Simulation summary

crystal & system & theory & computed Ge–O(phenol) bond length [Å] & minimum germanium–oxygen bond length to an OH ligand [Å] & longest Ge–OH bond [Å] \\
\hline
Ge(C9H6NO)(OH)5²⁻ ion in water solution & octahedral, singlet, ligand bound by 1 phenolic O; ligand, in any protonation state: 8-hydroxyquinolinate & B3LYP-D4/C-PCM with no outer waters & 2.016 & 1.890 & 1.921 \\